HSE06 run on W6Si3C2N (P2, #3), -0.5% biaxial strain in the (001) plane finished: computed bandgap = 0.00 eV